First-principles data

With r2SCAN, we obtain for Cu-on-Ga substitution at the As-core perfect 60° dislocation of GaAs (space group F-43m, No. 216) (Burgers vector 1/2⟨110⟩, line along ⟨110⟩, glide plane (111), core structure: glide set, with a 5/7 ring and a single period, one defect per 16.0 Å of line) (remark: this method missed its lab check in Si) a segregation energy from the bulk (charge state -2) to the dislocation core (charge state 0), Fermi level at mid-gap, sign chosen so that positive means attraction of 0.71 eV, a defect–dislocation binding energy for q = +1, positive for attraction of 1.28 eV, a defect–dislocation binding energy for q = 0, positive for attraction of 1.14 eV, a defect–dislocation binding energy for q = -1, positive for attraction of 0.46 eV and a defect–dislocation binding energy for q = -2, positive for attraction of 0.37 eV. Calculations on Rh(cyclo[CH2CHCHCHCHCH])(MeCp) adsorbed on Rh(100) with rev-vdW-DF2 (remark: a bond is so stretched that an adsorbate may be little more than its pieces) yield a shortest bond from adsorbate Rh to surface Rh of 2.50 Å, a minimum adsorbate–surface C–Rh distance of 2.11 Å, a longest C–C bond in the adsorbed species of 1.53 Å and a r_max(Rh–C), adsorbate-internal bonds of 2.17 Å. With LDA, we obtain for polar orthorhombic (Pca21) HfO2 with Sc on 6.25% of the cation sites and compensating vacancies on 1.56% of the O sites (clamped to the polar phase's (111) plane at -3% biaxial strain, in its own lowest orientation, one quasi-random Hf30Sc2O63 cell) (remark: not checked against measurements) an energy referenced to the polar Pca21 film of -1.5 meV per formula unit. With HSE06, we obtain for Be on Ga's site next to Cl on O's site in β-Ga2O3 (space group C2/m) (charge +1, spin 1/2, on the Ga site with 4 O at a mean 1.84 Å and the O site with 3 Ga at a mean 1.91 Å, about C1 symmetry, nucleus: Ga with 4 O at 1.82 to 1.94 Å, 1.94 Å from the atom with the most spin) (remark: the isotropic part lacks core polarization) a gallium-69 contact hyperfine constant of -57.9 MHz and an axial hyperfine coupling constant b of ⁶⁹Ga (with A∥ = a + 2b) of 1.01 MHz. Calculations on the (V_In + Sn_Ga) complex in InGaZnO4 (space group P2/m, No. 10) (with its cations ordered, on the In site with 6 O neighbours at a mean 2.19 Å, net spin 1 μB at charge -1 and 0 μB at charge -2) with r2SCAN (remark: the same atoms are lower as another defect; such energies were too low in their lab check) yield an Eem for electron capture at q = -1 (vertical, if radiative) of 0.93 eV, a vertical photoionisation energy for electron release from charge state -2 of 1.68 eV, a photon energy of vertical emission on hole capture at charge -2, if radiative of 0.11 eV and a vertical optical ionization energy, hole to the valence band, initial charge state -1 of 0.86 eV. Calculations on the reaction Co(CO)3(NO)* → Co(CO)3* + NO* on Al/Co-terminated CoAl(110) precovered with 2.2 CH3CH(CH2)CH3 per nm² (0.91 nm² cell) with RPBE//rev-vdW-DF2 (remark: the layer rearranges into a higher form than its reference, and a lower one may exist; the barrier may be far too high, as the top wasn't joined to the reactant; no saddle, as the path falls straight to the products) yield a highest energy on the proposed pathway, relative to the vapour-phase reactant of -0.13 eV. With DD-RSH-CAM, we obtain for the Au_In defect in InN an Au–N nearest-neighbour bond length for charge +2 of 2.04 Å and an off-center distance of the Au dopant, charge state +2 of 0.95 Å. With r2SCAN+rVV10, we obtain for the reaction H2O(g) + C2H5* → OH* + C2H6(g) (exchange with a surface group; the molecule's H atom bonds to the surface group's C atom, and the rest of the molecule stays on the surface) at a surface Al atom on AlN(0001) with H covering the rest of the surface (H on three top atoms in four, a neighbouring Al bears H, 1.00 nm² cell) (remark: its k-points omit Γ, so the gap may be too wide; the surface rearranged as it relaxed) an E_HOMO (slab, vs. vacuum, before reaction) of -7.32 eV, a slab LUMO energy relative to vacuum before the reaction step of -3.37 eV and a highest occupied level of the slab relative to the vacuum level after the reaction and removal of any gaseous product of -7.69 eV. Calculations on an F atom (bonded to Hf of the surface; accepting an H bond from N; one of 2 alike) of reacted ClF3 (split into ClF (with no bond to the surface) and 2 × F (on Hf)) on aminated (001) surface of monoclinic HfO2 with 3.8 bridging NH2 and 3.8 bridging OH groups per nm² (coverage 0.95 per nm²) with PBEsol ΔSCF on r2SCAN+rVV10 geometries (remark: not checked against measurements; the surface is metastable, as it has a lower form; other products may be lower) yield a F 1s CLS relative to gas-phase ClF3 (F bonded to Cl, averaged over 3 atoms) of -5.08 eV. Calculations on Ga migration by the vacancy mechanism in HfN (space group Fm-3m) (on Hf's site, paired with a vacancy of Hf, rich limits set by the pure elements or spontaneous vacancies, ignoring other compounds) with optB86b-vdW on r2SCAN geometries (remark: the same calculation in r2SCAN missed its lab check; diffusion in real samples may be far faster) yield an activation energy of diffusion with equilibrium vacancies, Hf-rich of 4.94 eV and an activation energy of diffusion with equilibrium vacancies, N-rich of 3.28 eV. With optB88-vdW//rev-vdW-DF2, we obtain for the reaction Mo((CH3)3CN)2Cl2* → Mo(CH3C(CH2)(CH3)N)((CH3)3CN)Cl2* + H* on Mo(110) precovered with 9.1 NH per nm² (1.75 nm² cell) (remark: the same calculation in rev-vdW-DF2 missed its lab check on clean surfaces' barriers; the layer has a lower arrangement that the search missed; the layer rearranges into a higher form than its reference, and a lower one may exist) an apparent activation barrier, referenced to the gas-phase reactant of -2.32 eV and a change in transition-state energy from the clean surface, with both energies relative to the gas of 2.41 eV. Calculations on solid Ru(C5Me5)(CO)2Cl (molecular crystal, space group P-1, 2 formula units per primitive cell, an ordered model of a disordered crystal) with PBE0-D4//rev-vdW-DF2 (remark: the same calculation in rev-vdW-DF2 missed its lab check on differences between like compounds; melting and decomposition are ignored; this method overstates metal-organics' vapor pressures, on average over tenfold) yield a decimal logarithm of the saturated vapour pressure in Pa at 25 °C of -0.3, a decimal logarithm of the saturated vapour pressure in Pa at 75 °C of 2.1, a decimal logarithm of the saturated vapour pressure in Pa at 125 °C of 3.9, a decimal logarithm of the saturated vapour pressure in Pa at 175 °C of 5.3 and a sublimation temperature at 1 Torr vapor pressure of 349 K. With HSE06 ΔSCF on r2SCAN+rVV10 geometries, we obtain for a C atom (bonded to H and 2 O, and to O of the surface) of intact adsorbed HCOOH on In2O3(111) (bixbyite, hydroxylated, bridging OH: 3.4 nm⁻²) (coverage 0.56 per nm²) (remark: not checked against measurements; at best metastable, as a reacted form is lower) a ΔBE(C 1s) vs. C bonded to H and 2 O in HCOOH(g) of -2.92 eV. Calculations on an O atom (bonded to 4 Zn; 3.59 Å from the defect) at an O vacancy (charge +2; the missing O was bonded to 2 In and 2 Zn; nearest metals In at 2.4 Å, In at 2.5 Å, Zn at 2.5 Å, Zn at 2.9 Å and Zn at 2.9 Å) in amorphous oxide of In and Zn in the atomic ratio 1:3 with r2SCAN (remark: such values missed their lab check; a learned potential made the glass) yield a ¹⁷O quadrupole coupling C_Q (eQV_zz/h) of 1.65 MHz and an electric-field-gradient (EFG) asymmetry η of 0.79. With HSE06 on r2SCAN geometries, we obtain for an O atom (bonded to 1 In and 2 Ga at 1.83 to 2.25 Å) in amorphous InGaZnO_x (In/Ga/Zn molar ratio 1/4/1) (defect-free, quenched sample 4) (remark: such values missed their lab check; a learned potential made the glass) a ¹⁷O quadrupole coupling C_Q (eQV_zz/h) of 4.19 MHz. With optB88-vdW//rev-vdW-DF2, we obtain for Si3H8 adsorbed on Si-terminated PtSi(011) (axes b < a < c) precovered with 5.1 F per nm² (1.58 nm² cell) (remark: the same calculation in rev-vdW-DF2 missed its lab check on clean surfaces; it may split as it lands) an E_ads (negative if bound) of -0.66 eV and an adsorption energy penalty vs. the clean surface (positive = weaker binding) of -0.06 eV. With ωB97M-V/SMD//B3LYP-D4, we obtain for the third transition state in the aqueous cleavage of the Si-Ge bond of Si(OH)-Ge at a corner of a ten-atom cage cut from silicon and capped with H, as on a (111) face, with Si elsewhere (a cluster model of SiGe) by HF2⁻ (3 further explicit waters, etchant at 1 mol/L, associative path; at this point: H transfer) a charge of the central Si in Knizia's intrinsic atomic orbital scheme of 1.13 e and an IAO charge on the leaving Ge of -0.14 e. With harmonic transition-state theory on r2SCAN+rVV10//rev-vdW-DF2, we obtain for the reaction Ru(C6H6)(chd)* → Ru(cyclo[CH2CHCHCHCHCH])(C6H6)* + H* on Ru(10-15) precovered with 5.9 NH per nm² (1.69 nm² cell, chd: 1,3-cyclohexadiene) (remark: the same calculation in rev-vdW-DF2 missed its lab check on clean surfaces' barriers; the layer rearranges into a higher form than its reference, and a lower one may exist; the barrier may be far too high, as the path may not begin at the reactant's lowest pose; the search may have missed a lower arrangement of the layer; DFT didn't follow the whole path; may be too fast, as any rise to the separated fragments isn't counted) a lg(k_fwd/s⁻¹) at 200 °C of 3.7, a lg(k_fwd/s⁻¹) at 300 °C of 5.2 and a lg(k_fwd/s⁻¹) at 400 °C of 6.3. With PBEsol on r2SCAN geometries, we obtain for Au migration by the vacancy mechanism in NbSi2 (space group P6222) (on Nb's site, paired with a vacancy of Nb) (remark: not checked against measurements; an upper bound; activation energies built on it missed their lab check) a migration energy along [001] of 5.10 eV, an upper bound on the barrier to 3D long-range migration, Em of 5.44 eV and a peak energy of the highest impurity–vacancy exchange step, measured from the most strongly bound impurity–vacancy pair of 1.27 eV. Calculations on Ag_W in a-W2N (mean over sites) with PBEsol on r2SCAN geometries (remark: not checked against measurements; a learned potential made the glass; only 2 sites gave a value; sites were chosen for an easy hop of the host's atom) yield a solute–vacancy binding energy for an adjacent W vacancy (positive = attraction) of 0.28 eV. With ωB97M-V//ωB97X-D3(BJ), we obtain for the gas-phase dissociation CoCp(C2Me2)(CO)⁻ (rearranged) → CoCp(CO)⁻ + MeC≡CMe (C2Me2: 2-butyne) (remark: not checked against measurements; the double hybrid and the other functionals disagree; spin-contaminated) a dissociation energy at 0 K of 0.83 eV. Calculations on an ordered monolayer of the amine C10H6F17N (R-NH2 → RNH2*, R = 1H,1H,2H,2H-perfluorodecyl) on unfunctionalized GaN(10-10) (2.43 molecules per nm², 2 per cell) with rev-vdW-DF2 (remark: this kind of calculation missed its lab check; such changes were mostly too negative; protons moved, so the layer isn't quite the equation's product) yield a ΔΦ (vacuum level shift, no band bending) of 0.10 eV. With HSE06, we obtain for a near-interface N-Ga3 dangling bond for Si3N4 on GaN(1-100) (0.8 Å into the GaN from interface 1) (remark: one site in one model; the carrier is trapped on other atoms nearby; this method missed its lab check) an isotropic 14N hyperfine parameter at the most spin-polarized atom in charge state 0 of 20.2 MHz. Calculations on the band of the torsion of OH bonded to Hf (the higher in wavenumber of 2 such; one mode per cell) at the reacting site before the step O-HfCl(OH)2* + H2O → O-Hf(OH)3* + HCl (earlier: HfCl4 binds at O-H and loses Cl as HCl, then H2O replaces the grafted group's Cl with OH, releasing HCl (twice)) on hydroxylated α-cristobalite SiO2(101) (single silanols, 4.9 OH/nm²) (1.6 nm² cell) with r2SCAN+rVV10 (remark: such values missed their lab check in r2SCAN+rVV10; less sure, as it couples to atoms that were held) yield a harmonic frequency of 458 cm-1 and a harmonic wavenumber with deuterium substituted for hydrogen of 347 cm-1.